First-principles data

InP(110) slab, initially bare, with Cl surface coverage of 2.7 atoms per square nanometre, reaction HCl(g) → Cl(surface) + 1/2 H2(g), A = 1.47 nm² per surface cell | r2SCAN+rVV10 (remark: this method missed its lab check on metals; a rebuilt layer, which a real surface needn't reach) | mean reaction energy between zero coverage and this coverage -1.10 eV
initially clean Rh(111) after adsorption of 16.1 S atoms per nm², reaction 1/2 S2(g) → S(surface), A = 0.75 nm² per surface cell | RPBE//r2SCAN+rVV10 (remark: r2SCAN+rVV10 missed its lab check; a rebuilt layer, which a real surface needn't reach; r2SCAN+rVV10's magnetism here may be an artefact) | mean reaction energy between zero coverage and this coverage -1.44 eV | average ΔE of reaction over the coverage range from 12.1 per nm² to the present coverage -1.17 eV
F-adsorbed Si(111) (θ = 11.7 F/nm², clean starting surface: 2×2 with adatoms and rest atoms), reaction 1/2 F2(g) → F(surface), A = 1.53 nm² per surface cell | rev-vdW-DF2//r2SCAN+rVV10 (remark: r2SCAN+rVV10 missed its lab check on metals; a rebuilt layer, which a real surface needn't reach) | mean reaction energy between zero coverage and this coverage -4.43 eV | average ΔE of reaction over the coverage range from 10.4 per nm² to the present coverage -4.32 eV
clean hexagonal La₂O₃(0001) surface after substitution of 3.3 O nm⁻² by 2 Cl each, reaction O(surface) + 2 HCl(g) → 2 Cl(surface) + H2O(g), A = 1.20 nm² per surface cell | RPBE//r2SCAN+rVV10 (remark: not checked against measurements; a rebuilt layer, which a real surface needn't reach) | mean reaction energy between zero coverage and this coverage -2.51 eV | average ΔE of reaction over the coverage range from 1.7 per nm² to the present coverage -3.21 eV
initially bare m-ZrO₂(1̄11) after adsorption of 10.5 HBr/nm², reaction HBr(g) → HBr(surface, split or whole), A = 1.33 nm² per surface cell | rev-vdW-DF2//r2SCAN+rVV10 (remark: not checked against measurements; a rebuilt layer, which a real surface needn't reach) | average ΔE of reaction over the coverage range from 6.8 per nm² to the present coverage -0.11 eV
initially clean Cu(100) after adsorption of 3.9 F atoms per nm², reaction F(g) → F(surface), A = 1.01 nm² per surface cell | rev-vdW-DF2//r2SCAN+rVV10 (remark: r2SCAN+rVV10 missed its lab check) | mean reaction energy between zero coverage and this coverage -4.14 eV
NbN(100) slab, initially bare, with H surface coverage of 10.3 atoms per square nanometre, reaction 1/2 H2(g) → H(surface), A = 0.78 nm² per surface cell | RPBE//r2SCAN+rVV10 (remark: not checked against measurements; a rebuilt layer, which a real surface needn't reach) | mean reaction energy between zero coverage and this coverage 0.03 eV | average ΔE of reaction over the coverage range from 7.7 per nm² to the present coverage 0.03 eV
initially clean Ir(100) after adsorption of 13.6 O atoms per nm², reaction 1/2 O2(g) → O(surface), A = 1.18 nm² per surface cell | RPBE//r2SCAN+rVV10 (remark: r2SCAN+rVV10 missed its lab check) | mean reaction energy between zero coverage and this coverage -1.27 eV | average ΔE of reaction over the coverage range from 10.2 per nm² to the present coverage -0.98 eV
initially bare α-Al2O3(0001), after replacing 2.9 O per nm² by S, reaction O(surface) + H2S(g) → S(surface) + H2O(g), A = 1.37 nm² per surface cell | RPA@PBEsol//r2SCAN+rVV10 (remark: not checked against measurements; a rebuilt layer, which a real surface needn't reach) | mean reaction energy between zero coverage and this coverage 0.75 eV
Cu₂O(111), bare before modification, with each of 2.4 O per nm² replaced by 2 Cl, reaction O(surface) + 2 HCl(g) → 2 Cl(surface) + H2O(g), A = 1.24 nm² per surface cell | r2SCAN+rVV10 (remark: not checked against measurements; a rebuilt layer, which a real surface needn't reach) | mean reaction energy between zero coverage and this coverage -2.74 eV | average ΔE of reaction over the coverage range from 0.8 per nm² to the present coverage -2.50 eV
(100) surface of Si₀.₅Ge₀.₅, reconstructed p(2×2) with buckled dimers and initially bare, after adsorbing 9.8 O per square nanometre, reaction H2O(g) → O(surface) + H2(g), A = 1.23 nm² per surface cell | r2SCAN+rVV10 (remark: this method missed its lab check on metals; a rebuilt layer, which a real surface needn't reach; one random arrangement of the alloy) | mean reaction energy between zero coverage and this coverage -1.72 eV
rearranged form of bare C54-TiSi2(001), after adsorbing 15.3 N per nm², reaction NH3(g) → N(surface) + 3/2 H2(g), 1.57 nm² cell | RPBE//r2SCAN+rVV10 (remark: not checked against measurements; a rebuilt layer, which a real surface needn't reach) | mean reaction energy between zero coverage and this coverage -0.21 eV
(2×1)-reconstructed Ge(100) with OH/H-capped dimers (one of each per dimer, every OH on the same side of the row) after OH→Cl exchange of 0.8 per nm², reaction OH(surface) + 1/2 Cl2(g) → Cl(surface) + 1/2 O2(g) + 1/2 H2(g), A = 1.28 nm² per surface cell | RPBE//r2SCAN+rVV10 (remark: r2SCAN+rVV10 missed its lab check on metals) | mean reaction energy between zero coverage and this coverage 0.88 eV
TiO₂-terminated tetragonal SrTiO₃(001), initially bare, with 0.8 O per nm² each replaced by 2 F, reaction O(surface) + 2 HF(g) → 2 F(surface) + H2O(g), A = 1.21 nm² per surface cell | rev-vdW-DF2//r2SCAN+rVV10 (remark: not checked against measurements) | mean reaction energy between zero coverage and this coverage -2.35 eV
rutile SnO₂(110) hydroxylated with 4.7 terminal + 4.7 bridging OH nm⁻², with 9.3 OH nm⁻² exchanged for Br, reaction OH(surface) + HBr(g) → Br(surface) + H2O(g), A = 1.29 nm² per surface cell | RPBE//r2SCAN+rVV10 (remark: not checked against measurements; sensitive to the slab's thickness) | mean reaction energy between zero coverage and this coverage 0.27 eV | average ΔE of reaction over the coverage range from 7.0 per nm² to the present coverage 1.04 eV
GaN(101̄0) slab, initially bare, with Cl surface coverage of 8.1 atoms per square nanometre, reaction Cl(g) → Cl(surface), A = 0.99 nm² per surface cell | HSE06//r2SCAN+rVV10 (remark: not checked against measurements; a rebuilt layer, which a real surface needn't reach) | mean reaction energy between zero coverage and this coverage -2.74 eV
AlN(101̄0) whose top Al and N atoms carry one OH and one H respectively, after Br has displaced 4.3 OH per nm², reaction OH(surface) + 1/2 Br2(g) → Br(surface) + 1/2 O2(g) + 1/2 H2(g), A = 0.93 nm² per surface cell | r2SCAN+rVV10 (remark: not checked against measurements; the starting surface has a lower form) | mean reaction energy between zero coverage and this coverage 1.96 eV
diamond(100)-(2×1), with one H on each dimer atom, after replacing 11.9 H per nm² by Cl, reaction H(surface) + HCl(g) → Cl(surface) + H2(g), A = 1.01 nm² per surface cell | rev-vdW-DF2//r2SCAN+rVV10 (remark: r2SCAN+rVV10 missed its lab check on metals) | mean reaction energy between zero coverage and this coverage 1.40 eV | average ΔE of reaction over the coverage range from 7.9 per nm² to the present coverage 2.88 eV
initially bare NiSi(010) surface (Pnma, shortest axis b) at an adsorbed N coverage of 3.5 nm⁻², reaction NH3(g) → N(surface) + 3/2 H2(g), A = 1.13 nm² per surface cell | RPBE//r2SCAN+rVV10 (remark: not checked against measurements; a rebuilt layer, which a real surface needn't reach; the starting surface has a lower form) | mean reaction energy between zero coverage and this coverage 0.35 eV
reconstructed clean β-Si₃N₄(0001) surface after adsorption of 12.0 Cl/nm², reaction 1/2 Cl2(g) → Cl(surface), A = 1.50 nm² per surface cell | rev-vdW-DF2//r2SCAN+rVV10 (remark: not checked against measurements; a rebuilt layer, which a real surface needn't reach; its edge-sharing tetrahedra may be unusually reactive) | mean reaction energy between zero coverage and this coverage -1.43 eV | average ΔE of reaction over the coverage range from 9.3 per nm² to the present coverage -0.86 eV
hydroxylated (111) surface of MgO bearing 13.1 bridging OH groups per nm², following replacement of 3.3 of these groups per nm² with fluorine, reaction OH(surface) + HF(g) → F(surface) + H2O(g), A = 0.92 nm² per surface cell | RPA@PBEsol//r2SCAN+rVV10 (remark: not checked against measurements) | mean reaction energy between zero coverage and this coverage -0.91 eV
initially bare Au(111), after adsorbing 13.7 O per nm², reaction 1/2 O2(g) → O(surface), 0.87 nm² cell | r2SCAN+rVV10 (remark: this method missed its lab check; a rebuilt layer, which a real surface needn't reach) | mean reaction energy between zero coverage and this coverage -0.14 eV | average ΔE of reaction over the coverage range from 10.3 per nm² to the present coverage -0.03 eV
ZrN(100) slab, initially bare, with I surface coverage of 7.2 atoms per square nanometre, reaction HI(g) → I(surface) + 1/2 H2(g), A = 0.84 nm² per surface cell | rev-vdW-DF2//r2SCAN+rVV10 (remark: not checked against measurements) | mean reaction energy between zero coverage and this coverage -1.80 eV
GaAs(110) slab, initially bare, with Cl surface coverage of 3.0 atoms per square nanometre, reaction Cl(g) → Cl(surface), A = 1.35 nm² per surface cell | rev-vdW-DF2//r2SCAN+rVV10 (remark: r2SCAN+rVV10 missed its lab check on metals; a rebuilt layer, which a real surface needn't reach) | mean reaction energy between zero coverage and this coverage -3.27 eV
initially clean Mo(211) after adsorption of 1.0 N atoms per nm², reaction NH3(g) → N(surface) + 3/2 H2(g), A = 0.97 nm² per surface cell | r2SCAN+rVV10 (remark: this method missed its lab check; r2SCAN+rVV10's magnetism here may be an artefact) | mean reaction energy between zero coverage and this coverage -0.54 eV
initially clean Al(100) after adsorption of 6.3 I atoms per nm², reaction 1/2 I2(g) → I(surface), A = 1.27 nm² per surface cell | r2SCAN+rVV10 (remark: this method missed its lab check; a rebuilt layer, which a real surface needn't reach) | mean reaction energy between zero coverage and this coverage -1.59 eV | average ΔE of reaction over the coverage range from 3.1 per nm² to the present coverage -1.61 eV
initially bare Ag(111), after adsorbing 4.6 F per nm², reaction 1/2 F2(g) → F(surface), 0.86 nm² cell | rev-vdW-DF2//r2SCAN+rVV10 (remark: r2SCAN+rVV10 missed its lab check) | mean reaction energy between zero coverage and this coverage -2.52 eV | average ΔE of reaction over the coverage range from 3.5 per nm² to the present coverage -2.47 eV
Si–Co–Si-terminated CoSi₂(111) dosed from the pristine state to 8.2 adsorbed I per nm², reaction HI(g) → I(surface) + 1/2 H2(g), A = 1.10 nm² per surface cell | r2SCAN+rVV10 (remark: not checked against measurements) | mean reaction energy between zero coverage and this coverage -1.39 eV
initially bare 4H-SiC(112̄0) after adsorption of 3.7 H per nm², reaction 1/2 H2(g) → H(surface), A = 1.07 nm² per surface cell | RPBE//r2SCAN+rVV10 (remark: r2SCAN+rVV10 missed its lab check on metals) | mean reaction energy between zero coverage and this coverage -1.10 eV | average ΔE of reaction over the coverage range from 1.9 per nm² to the present coverage -1.11 eV
initially clean Nb(110) after adsorption of 9.8 S atoms per nm², reaction 1/2 S2(g) → S(surface), A = 0.92 nm² per surface cell | r2SCAN+rVV10 (remark: this method missed its lab check; a rebuilt layer, which a real surface needn't reach) | mean reaction energy between zero coverage and this coverage -3.74 eV | average ΔE of reaction over the coverage range from 6.5 per nm² to the present coverage -2.98 eV
fluorinated monoclinic HfO2(001), with 7.6 bridging F per nm², after replacing 2.8 O per nm² by 2 F each, reaction O(surface) + 2 HF(g) → 2 F(surface) + H2O(g), 1.05 nm² cell | HSE06//r2SCAN+rVV10 (remark: not checked against measurements; a rebuilt layer, which a real surface needn't reach; the starting surface has a lower form) | mean reaction energy between zero coverage and this coverage -1.62 eV | average ΔE of reaction over the coverage range from 1.9 per nm² to the present coverage -1.49 eV
initially bare HfN(100), after adsorbing 19.6 F per nm², reaction HF(g) → F(surface) + 1/2 H2(g), 0.81 nm² cell | rev-vdW-DF2//r2SCAN+rVV10 (remark: not checked against measurements; a rebuilt layer, which a real surface needn't reach; the slab may be too thin) | mean reaction energy between zero coverage and this coverage -1.78 eV